First-principles data

r2SCAN+SOC predicts that P<sub>Bi</sub> in intermetallic Na<sub>2</sub>Li<sub>2</sub>CaBi<sub>2</sub> (space group R-3m) (site fraction 1/8) has a substitutional energy of -0.1 eV. DFT (PBEsol) predicts that Bi<sub>Sb</sub> in zirconium titanium gallium antimonide Zr<sub>3</sub>Ti<sub>3</sub>GaSb<sub>2</sub> (space group P-62m) (site fraction 1/6) has a substitutional energy of 1.0 eV. WC predicts that Ni<sub>Al</sub> in beta-Mn-type Al<sub>2</sub>Mo<sub>3</sub>C (site fraction 1/8) (remark: doubtful: it includes the strain energy of another functional's geometry) has a substitutional energy of -0.8 eV. r2SCAN meta-GGA predicts that Sb substituting for Se in Cu2InSeS2 (space group Cc) (1 in 6) has a substitutional energy of 1.2 eV. r2SCAN+D3(BJ)-ATM gives Mg<sub>Zn</sub> (site 1 of 3) in Zn<sub>3</sub>Cd<sub>5</sub>Se<sub>6</sub>Te<sub>2</sub> (space group R3m) (site fraction 1/9) (remark: doubtful: it includes the strain energy of another functional's geometry) a substitutional energy of -1.4 eV. optB88-vdW gives In<sub>Tl</sub> (6-fold site) in Tl<sub>5</sub>Nb<sub>2</sub>S<sub>4</sub>Br<sub>9</sub> (space group C2/m) (site fraction 1/10) (remark: doubtful: it includes the strain energy of another functional's geometry) a substitutional energy of 0.3 eV. HSE06 hybrid DFT gives Mo<sub>Si</sub> in stannite ZnCu<sub>2</sub>SiTe<sub>4</sub> (site fraction 1/5) (remark: doubtful: it includes the strain energy of another functional's geometry) a substitutional energy of 1.4 eV. r2SCAN+SOC gives Cd<sub>In</sub> in intermetallic Ta<sub>3</sub>In (space group Pm-3n) (site fraction 1/8) a substitutional energy of 0.8 eV.